At the GGA-PBEsol level, interstitial C at the 31° (-5 -3 4)/(-3 2 1) asymmetric grain boundary in θ-CuAl2 (site ranked 68 of 95 from the most stable by a learned potential, 0.91 solute atoms per nm²) (remark: not checked against measurements; it moved off that site as it relaxed) shows a segregation energy relative to the most stable site in bulk CuAl2 (negative if bound) of -0.15 eV.